Formula & Space group & Functional & Result \\
\hline
CuIrO$_{3}$ & P2/m, monoclinic & DFT (r2SCAN) & ΔH$_{f}$ -0.79 eV/atom \\
Co$_{2}$Hf$_{2}$NbN$_{5}$ & C2/m, monoclinic & DFT (r2SCAN) & ΔH$_{f}$ -1.08 eV/atom \\
Cr3Ga & Pm-3n & DFT (PBEsol) & density 8.04 g/cm³; energy relative to competing phases -28 meV per atom; total density of states (TDOS) at E$_{F}$ 0.67 per eV per atom \\
Ca$_{4}$AuSb$_{3}$ & Pnma, orthorhombic & DFT (r2SCAN) & density 5.03 g/cm³; energy relative to competing phases 56 meV per atom; E$_{coh}$ per atom 3.49 eV/atom \\
AgSbO3 & Pn-3 & DFT (r2SCAN) & ΔH$_{f}$ -1.10 eV/atom \\
Mn$_{2}$RuP & P4/mmm, tetragonal & DFT (r2SCAN) & compression modulus 153 GPa \\
Be$_{7}$BO$_{7}$N & P3m1, trigonal & DFT (r2SCAN) & total magnetic moment per atom 0.00 Bohr magnetons per atom \\
Cu5ScO4 & P21/c & DFT (r2SCAN) & density 5.80 g/cm³; energy relative to competing phases 75 meV per atom; E$_{coh}$ per atom 4.76 eV/atom \\